First-principles data

TaMo2SnS8 [P-6m2], neutral Mo vacancy, 36-atom cell, μi = μi(pure element) by PET-OMAD-S (machine-learned potential) (remark: doubtful: it includes the strain energy of another functional's geometry) → E_f 6.00 eV
Li3CuCl4 [R3m], neutral Cu vacancy, 32-atom cell, μi = μi(pure element) by AM05 (remark: doubtful: it includes the strain energy of another functional's geometry) → E_f -0.18 eV
CdZn3S2Te2 [P3m1], neutral Zn vacancy (next to 4 Te), 32-atom cell, from the pure elements by PET-OMat-S (machine-learned potential) → E_f 1.89 eV
HfRuPdGa [I-4m2], neutral Ga vacancy, 32-atom cell, μi = μi(pure element) by PET-MAD-S 1.6 (machine-learned potential) → E_f 2.60 eV
Y3Ir7B2 [C2/m], neutral Y vacancy (20-fold site), 36-atom cell, μi = μi(pure element) by r2SCAN+SOC (remark: doubtful: it includes the strain energy of another functional's geometry) → E_f 4.48 eV
ScTiMn4 [F-43m], neutral Sc-on-Ti antisite defect, 24-atom cell, μi = μi(pure element) by DFT-PBEsol → E_f 0.43 eV
ordered Sn0.3125Ge0.25Si0.4375 [Pm], neutral Ge vacancy (site 3 of 4), 32-atom cell, μi = μi(pure element) by PET-OMAD-S (machine-learned potential) → E_f 0.46 eV
HfGaAl2 [I4/mmm], neutral Hf vacancy, 36-atom cell, μi = μi(pure element) by r2SCAN+D3(BJ)-ATM → E_f 3.29 eV
Ga7P3AsSb3 [Cm], neutral Ga vacancy (site 7 of 7), 42-atom cell, from the pure elements by MACE-MPA-0 (machine-learned potential) → E_f 1.54 eV
SrCuF4 [I4/mcm], neutral F vacancy, 24-atom cell, μi = μi(pure element) by hybrid DFT (HSE06) (remark: doubtful: it includes the strain energy of another functional's geometry) → E_f 4.31 eV
Pt8Ag [I4/mmm], neutral Pt vacancy (next to 2 Ag and 8 Pt), 27-atom supercell, Pt-rich conditions by DFT-PBEsol → E_f 1.13 eV
MgLaCuGa [F-43m], neutral La-on-Mg antisite defect, 32-atom cell, μi = μi(pure element) by optPBE-vdW (remark: doubtful: it includes the strain energy of another functional's geometry) → E_f 0.82 eV